{"formula": "tetragonal Hf4Ni", "sg": "I4/m", "case": "6 GPa", "xc": "DFT-LDA", "density of electronic states g(E) within roughly 0.2 eV on either side of the Fermi level [states/eV per atom]": 1.191}
{"formula": "cubic Ca3Sn", "sg": "Pm-3m", "xc": "DFT (PBEsol)", "density of electronic states g(E) within roughly 0.2 eV on either side of the Fermi level [states/eV per atom]": 0.631}
{"formula": "triclinic AuTeH", "sg": "P-1", "xc": "r²SCAN+D3(BJ)", "density of electronic states g(E) within roughly 0.2 eV on either side of the Fermi level [states/eV per atom]": 0.101}
{"formula": "Fe3CoPt2", "sg": "P4/mmm", "xc": "MGGAC", "density of electronic states g(E) within roughly 0.2 eV on either side of the Fermi level [states/eV per atom]": 0.476, "spin polarization near the Fermi level [%]": -48.32, "largest local magnetic moment (spin contribution) [μ_B]": 3.260}
{"formula": "monoclinic ZrNbSe4", "sg": "P2/m", "xc": "r2SCAN meta-GGA", "density of electronic states g(E) within roughly 0.2 eV on either side of the Fermi level [states/eV per atom]": 0.428}
{"formula": "hexagonal WPt3", "sg": "P63/mmc", "xc": "r2SCAN meta-GGA", "density of electronic states g(E) within roughly 0.2 eV on either side of the Fermi level [states/eV per atom]": 0.564}
{"formula": "hexagonal ZrPtGa", "sg": "P63/mmc", "xc": "r²SCAN+SOC", "density of electronic states g(E) within roughly 0.2 eV on either side of the Fermi level [states/eV per atom]": 0.554}
{"formula": "orthorhombic Ca2RhCuGa", "sg": "Imm2", "case": "1.5 GPa", "xc": "HSE06 hybrid DFT", "density of electronic states g(E) within roughly 0.2 eV on either side of the Fermi level [states/eV per atom]": 0.368}
{"formula": "tetragonal NbZrGe2As2", "sg": "P4mm", "case": "with the lattice vectors of HfZrGe2As2", "xc": "HSE06 hybrid DFT", "density of electronic states g(E) within roughly 0.2 eV on either side of the Fermi level [states/eV per atom]": 0.213}
{"formula": "1T-SiTe2", "sg": "P-3m1", "case": "+2% uniaxial strain along [11-20]", "xc": "optB88-vdW", "density of electronic states g(E) within roughly 0.2 eV on either side of the Fermi level [states/eV per atom]": 0.488, "Fermi velocity averaged over the Fermi surface [10⁵ m/s]": 4.390, "ΔE vs. the undeformed cell [meV atom⁻¹]": 1.625, "tension-positive uniaxial stress [GPa]": 0.877}
{"formula": "Ru4SnN2O", "sg": "P-6m2", "xc": "r²SCAN+rVV10", "density of electronic states g(E) within roughly 0.2 eV on either side of the Fermi level [states/eV per atom]": 0.844}
{"formula": "orthorhombic Ge3Pb3C2", "sg": "Pmm2", "xc": "DFT-LDA", "density of electronic states g(E) within roughly 0.2 eV on either side of the Fermi level [states/eV per atom]": 0.281}